First-principles data

gas-phase reaction BiPh3 + H2O → BiPh2(OH) + C6H6 by transition-state theory on r2SCAN-D4//PBE0-D3(BJ) (remark: not checked against measurements; the barrier from the reactants' complex may be much higher) -> common logarithm of the pseudo-unimolecular rate constant in s⁻¹ at 200 °C with the co-reactant at 100 Pa -10.1, common logarithm of the pseudo-unimolecular rate constant in s⁻¹ at 300 °C with the co-reactant at 100 Pa -7.9, common logarithm of the pseudo-unimolecular rate constant in s⁻¹ at 400 °C with the co-reactant at 100 Pa -6.3
polar orthorhombic (Pca21) HfO₂ with In on 3.12% of the cation sites and Nb on 3.12% of the cation sites, fully relaxed, one Hf₃₀InNbO₆₄ SQS, lowest unconstrained polarization switching pathway found for 32 f.u. by r2SCAN+rVV10 (remark: not checked against measurements) -> energy barrier to polarisation reversal, ΔEb 59.8 meV per formula unit
F-doped, Ti-deficient anatase TiO₂ (4 F_O + 1 V_Ti in 16 f.u.), most stable configuration found, fully relaxed cell, C2 symmetry, ideal anatase axes with a ≤ b by LDA (remark: the same calculation in r2SCAN+rVV10 missed its lab check) -> soft-mode wavenumber along a 255 cm⁻¹, soft-mode frequency (E ∥ b) 255 cm⁻¹, soft-mode frequency along the c axis 337 cm⁻¹, relative contribution of the soft mode to the lattice dielectric constant along a 0.16, soft-mode fraction of the ionic dielectric tensor component ε_ion,bb 0.16, c-axis soft-mode contribution normalized to the c-axis ionic dielectric constant 0.32
an isolated pair of neutral Mo and Sn atoms, lowest electronic state found, the interaction energy over the bare nuclei's repulsion by scalar-relativistic r2SCAN (remark: not checked against measurements) -> screening function at an interatomic distance of 1.4 Å 0.00220, screening function at an interatomic distance of 1.5 Å 0.00157, screening function at an interatomic distance of 1.6 Å 0.00108, screening function at an interatomic distance of 1.8 Å 0.000452, screening function at an interatomic distance of 2 Å 0.000129, screening function at an interatomic distance of 2.2 Å -2.71e-05